Relaxed structures from a DFT study of the aqueous cleavage of the Si-N bond of Si(OSiH3)(NH2)2-NHSiH3 (a cluster model of silicon oxynitride) by OH⁻; 3 further explicit waters

They can include metastable forms and fragments. Learned potentials proposed many of the starting structures.

An intermediate (18 H, 3 N, 5 O and 3 Si atoms, charge -1, singlet), relaxed in B3LYP-D4 in a continuum of water:
29
pbc="F F F"
N 1.842 -0.012 -0.469
Si -0.017 -0.513 0.337
N -0.189 -1.536 -1.081
O -1.555 -1.005 1
Si -2.943 -0.216 1.303
N 0.831 -1.049 1.764
Si 0.071 -1.751 3.14
O -0.453 1.081 0.197
O -0.79 0.176 -3.276
O 1.168 2.921 -0.629
O 1.12 2.177 -3.059
H 1.745 0.348 -1.423
H 2.491 -0.802 -0.51
H -0.911 -2.25 -1.01
H -0.626 -0.42 -2.5
H -2.783 0.904 2.27
H -3.568 0.333 0.068
H -3.903 -1.184 1.9
H 1.844 -0.969 1.819
H -0.905 -0.864 3.826
H -0.62 -3.042 2.874
H 1.155 -2.039 4.124
H 2.303 0.729 0.064
H 1.161 2.519 -2.074
H -0.092 0.869 -3.202
H 0.197 1.8 -0.123
H 0.754 3.791 -0.536
H 0.643 -1.951 -1.496
H 2.031 1.954 -3.299
